Simulation summary

With r2SCAN meta-GGA, we obtain for Ag2NiTeO6 in P-1 a ⟨μ_spin(Ni)⟩ including induced moments of 1.9 Bohr magnetons.
Calculations on InWO2 in C2/m, monoclinic with r2SCAN meta-GGA yield a ⟨μ_spin(W)⟩ including induced moments of 2.19 Bohr magnetons.